Simulation summary

Calculations on ZrSSe (#164) (at the lattice parameters of PtSSe) with rVV10 yield a DOS within ~0.2 eV of EF of 0.148 states/eV per atom. With HSE06+D3(BJ), we obtain for CdI2-type TiTe2 (+1.5% shear, axes [1-100] and [11-20]) a DOS within ~0.2 eV of EF of 0.319 states/eV per atom, a mean Fermi speed of 5.426 10⁵ m/s, an E(ε) − E(0) of 0.749 meV/atom and a σ_shear of 0.630 GPa. With DFT (PBEsol), we obtain for Sb3Se2 (#166) (-3.6% biaxial strain in (0001), no Poisson relaxation) a DOS within ~0.2 eV of EF of 0.545 states/eV per atom, an E(ε) − E(0) of 25.60 meV/atom and a mean in-plane stress (negative in compression) of -4.553 GPa. Calculations on SrCaPt2Ge6 (Amm2) (on the lattice of BaSrPt2Ge6) with HISS yield a DOS within ~0.2 eV of EF of 0.277 states/eV per atom. Calculations on CuSn4 (Ccce) (+2% uniaxial strain along [010]) with HISS yield a DOS within ~0.2 eV of EF of 0.365 states/eV per atom and a uniaxial stress σ (positive in tension) of 1.732 GPa. Calculations on RhPt3 (Pmmm) with r2SCAN+rVV10 yield a DOS within ~0.2 eV of EF of 1.770 states/eV per atom and a mean Fermi speed of 3.263 10⁵ m/s. With DFT (PBEsol), we obtain for HfTi3C4 (#65) (at the lattice parameters of NbTi3C4) a DOS within ~0.2 eV of EF of 0.146 states/eV per atom. Calculations on TiIrGe (#194) with DFT (PBEsol) (remark: doubtful) yield a DOS within ~0.2 eV of EF of 0.596 states/eV per atom. Calculations on WNbC2 (#25) with HSE06 hybrid DFT yield a DOS within ~0.2 eV of EF of 0.485 states/eV per atom and a mean Fermi speed of 4.387 10⁵ m/s. Calculations on HfTe2 (#166) with r2SCAN+D3(BJ) yield a DOS within ~0.2 eV of EF of 0.161 states/eV per atom. With r2SCAN meta-GGA, we obtain for CaGe (#63) (+1.5% isotropic strain within the (001) plane) a DOS within ~0.2 eV of EF of 0.378 states/eV per atom, an E(ε) − E(0) of 3.762 meV/atom and a mean in-plane stress (negative in compression) of 1.572 GPa. With r2SCAN meta-GGA, we obtain for Mg2PtZn (#194) a DOS within ~0.2 eV of EF of 0.429 states/eV per atom. Calculations on HfNi2Si2 (#139) (at 20 GPa) with r2SCAN+rVV10 yield a DOS within ~0.2 eV of EF of 0.495 states/eV per atom. Calculations on TaNi2 (#65) with DFT (PBEsol) yield a DOS within ~0.2 eV of EF of 1.187 states/eV per atom. Calculations on RbTaF3 (#221) (-1.5% isotropic strain within the (001) plane) with DFT (PBEsol) yield a DOS within ~0.2 eV of EF of 1.035 states/eV per atom and a mean in-plane stress (negative in compression) of -2.088 GPa. With r2SCAN meta-GGA, we obtain for YNiB2 (#38) (+1.5% strain applied along the [100] axis) a DOS within ~0.2 eV of EF of 0.556 states/eV per atom, a mean Fermi speed of 2.842 10⁵ m/s, an E(ε) − E(0) of 1.676 meV/atom and a uniaxial stress σ (positive in tension) of 2.500 GPa. Calculations on HfZr2Pd (#123) with BEEF-vdW yield a DOS within ~0.2 eV of EF of 0.929 states/eV per atom and a mean Fermi speed of 3.140 10⁵ m/s. Calculations on HfZr2Au (#123) with HSE06 hybrid DFT yield a DOS within ~0.2 eV of EF of 0.558 states/eV per atom and a mean Fermi speed of 2.898 10⁵ m/s. With DFT-LDA, we obtain for GaAl2N2As (#8) (at the lattice parameters of GaAl2N2P) a DOS within ~0.2 eV of EF of 0.069 states/eV per atom. Calculations on Au6SnSb (Fm-3m) with TPSS yield a DOS within ~0.2 eV of EF of 0.334 states/eV per atom. Calculations on ZnZr3 (#25) with MS1 (remark: doubtful: the average over energy may be far from the value at the Fermi level itself, and can even change the other way) yield a DOS within ~0.2 eV of EF of 1.052 states/eV per atom. Calculations on TiMoSSe3 (#156) with rVV10 yield a DOS within ~0.2 eV of EF of 0.382 states/eV per atom. With HSE06+D3(BJ), we obtain for Zr2SSeTe2 (#156) (uniaxial [11-20] strain of +1.6%, laterally clamped) a DOS within ~0.2 eV of EF of 0.167 states/eV per atom, an E(ε) − E(0) of 2.248 meV/atom and a uniaxial stress σ (positive in tension) of 1.760 GPa. With DFT-LDA, we obtain for NiBi2 (#12) (at 0.5 GPa) a DOS within ~0.2 eV of EF of 0.472 states/eV per atom. Calculations on Sc2PdCu (#123) with DFT (PBEsol) yield a DOS within ~0.2 eV of EF of 0.770 states/eV per atom, a mean Fermi speed of 4.719 10⁵ m/s, a direction-averaged Drude plasma frequency of 5.679 eV, an ωp (basal plane) of 5.814 eV, a free-carrier plasma energy in the c direction of 5.399 eV and an orientationally averaged ρλ figure of merit of 8.292 10⁻¹⁶ Ω m². Calculations on GaTe (#166) with rev-vdW-DF2 yield a DOS within ~0.2 eV of EF of 0.033 states/eV per atom. With r2SCAN meta-GGA, we obtain for TaNb3Au2 (#38) a DOS within ~0.2 eV of EF of 0.616 states/eV per atom. With rVV10, we obtain for HfZrSe2Te2 (#164) a DOS within ~0.2 eV of EF of 0.269 states/eV per atom, a Hill shear modulus of 19.95 GPa, an E_Hill of 49.38 GPa, an elastic stiffness c11 of 82.02 GPa, an elastic stiffness c12 of 16.88 GPa and an elastic stiffness c13 of 13.36 GPa. Calculations on TaNi4 (#87) with r2SCAN-L yield a DOS within ~0.2 eV of EF of 1.214 states/eV per atom. Calculations on LaPtAlSi2 (#107) with BLYP yield a DOS within ~0.2 eV of EF of 0.401 states/eV per atom. Calculations on FeNi3 (#139) (at the lattice parameters of FePd3) with DFT (PBEsol) yield a DOS within ~0.2 eV of EF of 1.273 states/eV per atom, a mean Fermi speed of 2.117 10⁵ m/s, a degree of spin polarisation around EF of -70.50 % and a largest single-site spin moment (m_max) of 3.149 μ_B. Experimentally, unstrained FeNi3 (phase not stated) has an ordered moment of 2.97 μB (for Fe, ordered alloy, order about 0.9 assumed, neutron diffraction). Calculations on B2 ScZn with r2SCAN meta-GGA yield a DOS within ~0.2 eV of EF of 0.762 states/eV per atom and a mean Fermi speed of 4.210 10⁵ m/s.